First-principles data

bare Si(100), with buckled dimers (p(2×2)), surface Si atom (bonded to 3 Si, and to N of the adsorbate; 0.2 Å below the adsorbate-free surface's top heavy atom) beside intact adsorbed Sn(NMe2)4, coverage 0.85 per nm² by r²SCAN on r²SCAN+rVV10 geometries (remark: at best metastable, as a reacted form is lower) → Bader charge of Si (ground state) 0.38 e, Bader charge of Si (with the core hole, counting its charge) -0.48 e